Relaxed structures from a DFT study of Sc on Hf's site next to Ti on Hf's site in HfO2 (P21/c)

They can include metastable forms, forms that only their symmetry keeps from distorting, and reference structures, such as a clean host or a free molecule. Many lattices were held, and may come from another functional. Learned potentials proposed many of the starting structures, and made any amorphous part.

A supercell with the defect (46 Hf, 96 O, 1 Sc and 1 Ti atoms, charge -1), relaxed in r2SCAN:
144
Lattice="-4.2489 10.3633 -5.2169 4.2489 10.3633 5.2169 11.0918 -5.1816 -5.2374" pbc="T T T"
Sc 7.745 5.388 -8.932
O 6.144 6.523 -7.937
O 6.628 3.821 -7.72
O 6.668 9.03 -7.734
O 8.514 6.048 -7.05
O 8.476 0.876 -7.043
O 3.358 6.058 -7.034
O 8.492 11.242 -7.041
Hf 5.097 4.975 -6.768
Hf 5.089 10.133 -6.756
Hf 7.294 2.38 -6.324
Hf 2.163 7.547 -6.291
Hf 7.32 7.524 -6.349
O 9.019 -1.701 -6.041
O 3.906 3.466 -6.032
O 9.015 3.464 -6.034
O -1.192 8.625 -5.974
O 9.029 8.644 -6.046
O 3.889 8.658 -6.021
O 10.815 -3.898 -5.378
O 10.845 1.263 -5.364
O 10.857 6.433 -5.351
O 5.732 1.258 -5.344
O 0.627 6.414 -5.349
O 5.741 6.438 -5.34
O 0.626 11.603 -5.335
O 5.735 11.619 -5.346
O 10.884 11.615 -5.34
O 6.222 3.927 -5.112
O 1.056 9.066 -5.07
O 6.227 9.105 -5.125
O 8.049 1.715 -4.426
O 2.948 6.895 -4.422
O 8.06 6.888 -4.44
O -2.169 12.082 -4.436
O 2.932 12.073 -4.423
O 8.062 12.074 -4.434
Hf 9.771 7.987 -4.154
Hf 9.789 -2.396 -4.144
Hf 4.645 2.819 -4.139
Hf 9.764 2.807 -4.147
Ti -0.555 8.037 -4.139
Hf 4.658 7.992 -4.149
Hf -0.482 13.158 -4.139
Hf 4.643 13.167 -4.141
Hf 9.783 13.19 -4.144
Hf 6.874 0.216 -3.701
Hf 11.988 0.221 -3.721
Hf 1.718 5.431 -3.715
Hf 6.869 5.401 -3.71
Hf 11.989 5.398 -3.71
Hf 1.737 10.551 -3.697
Hf 6.875 10.58 -3.716
Hf 11.999 10.588 -3.714
Hf 6.868 15.767 -3.705
O 8.589 -0.883 -3.422
O 3.457 4.317 -3.427
O 8.584 4.305 -3.422
O -1.568 9.392 -3.432
O 3.478 9.49 -3.421
O 8.587 9.479 -3.425
O 3.467 14.67 -3.424
O 8.575 14.672 -3.43
O 0.156 6.589 -2.771
O 5.299 1.333 -2.727
O 10.42 1.333 -2.743
O 5.301 6.518 -2.732
O 10.416 6.518 -2.739
O 0.188 11.697 -2.727
O 5.307 11.696 -2.736
O 10.415 11.685 -2.745
O 5.291 16.881 -2.737
O 5.786 -1.331 -2.486
O 10.902 3.849 -2.508
O 0.667 3.863 -2.499
O 5.78 3.852 -2.505
O 5.794 9.03 -2.508
O 10.912 9.034 -2.515
O 0.711 9.063 -2.474
O 0.677 14.211 -2.494
O 5.783 14.211 -2.505
O 2.505 0.859 -1.808
O 7.624 0.878 -1.817
O 2.477 6.06 -1.819
O 7.622 6.063 -1.822
O 12.73 6.055 -1.822
O 2.511 11.241 -1.812
O 7.621 11.237 -1.823
O 2.497 16.417 -1.809
Hf 4.219 -0.231 -1.504
Hf -0.892 4.975 -1.528
Hf 4.201 4.966 -1.54
Hf 9.336 4.965 -1.534
Hf -0.887 10.137 -1.527
Hf 4.221 10.147 -1.533
Hf 9.339 10.149 -1.538
Hf -0.885 15.328 -1.521
Hf 4.217 15.331 -1.523
Hf 1.32 2.36 -1.073
Hf 6.432 2.372 -1.092
Hf 11.555 2.373 -1.099
Hf 1.309 7.574 -1.114
Hf 6.434 7.555 -1.096
Hf 11.561 7.56 -1.101
Hf 1.326 12.734 -1.093
Hf 6.441 12.741 -1.098
Hf 1.329 17.933 -1.077
O 3.039 3.467 -0.818
O 8.149 3.467 -0.815
O 13.257 3.474 -0.818
O 3.045 8.645 -0.812
O 8.149 8.654 -0.807
O 3.041 13.826 -0.806
O 4.862 6.436 -0.123
O 9.982 6.441 -0.13
O 4.871 11.617 -0.122
O 0.249 3.935 0.112
O 5.351 3.921 0.104
O 10.465 3.925 0.101
O 0.24 9.105 0.123
O 5.359 9.103 0.105
O 10.467 9.107 0.106
O 0.25 14.288 0.117
O 5.359 14.275 0.109
O 0.234 19.45 0.091
O 2.066 6.906 0.795
O 7.183 6.891 0.789
O 12.296 6.905 0.787
O 2.075 12.081 0.804
O 7.192 12.068 0.792
O 2.136 17.285 0.818
Hf 3.782 7.988 1.081
Hf 8.9 7.987 1.079
Hf 3.796 13.17 1.085
Hf 5.997 5.393 1.515
Hf 6.008 10.575 1.518
O 2.616 4.318 1.802
O 2.615 9.492 1.807
O 7.71 9.462 1.825
O 2.611 14.675 1.797
O 4.433 6.519 2.493
O 4.447 11.695 2.485
O 4.936 9.028 2.716
Hf 3.37 10.149 3.713
